Calculated properties

Q: What does r2SCAN meta-GGA give for the B_C defect (site 3 of 5) in W2TiSi2C5 in R3m (1/20 substitution)?
A: The unit-cell edge length a is 3.155 Å, the c-axis length is 41.62 Å, the mean dopant–neighbour distance over the 4 closest atoms is 2.083 Å and the ΔV_atom/V_atom is 0.670 %.

Q: What does r2SCAN meta-GGA give for Al substituting for Si in MgNiSi in I4/mmm (1 in 10)?
A: The unit-cell edge length a is 3.905 Å, the c-axis length is 11.87 Å, the mean dopant–neighbour distance over the 10 closest atoms is 2.644 Å and the ΔV_atom/V_atom is 0.871 %.

Q: What does PBEsol+DMFT give for vanadium on the nickel site in rhombohedral perovskite LaNiO3 (1/8 substitution)?
A: The largest screened d-shell local moment in the paramagnetic phase is 1.591 μ_B and the instantaneous d-shell moment (maximum over sites) is 1.741 μ_B.

Task: estimate the HISS result for Hg substituting for Zn (next to 3 S and 1 Te) in Zn4SSeTe2 in R3m (1 in 16).
Answer: theoretical maximum gap around the Fermi energy 1.557 eV and theoretical E_LUMO − E_HOMO 1.557 eV

Task: estimate the r2SCAN meta-GGA result for the Cu_Ni defect in U-Ni-Zn compound UNi4Zn in F-43m (1/16 substitution).
Answer: unit-cell edge length a 6.804 Å, mean dopant–neighbour distance over the 6 closest atoms 2.402 Å and ΔV_atom/V_atom 0.525 %

Q: What does HLE17 give for a (010) slab of ZnGaNO in Pmc2_1 (16.7 Å thick film)?
A: The theoretical E_gap is 1.6 eV.

Task: estimate the PET-OMAD-S (machine-learned potential) result for the tantalum silicide Ta3Si2 in P4/mbm.
Answer: bulk modulus B 204 GPa

Task: estimate the DFT (PBEsol) result for a (110) slab of La-Rh-Au compound La3RhAu (~12 Å thick, indexed on the ordered crystal's axes, outermost La replaced by Y).
Answer: average DOS within approximately ±0.2 eV of the Fermi level 1.081 states/eV per atom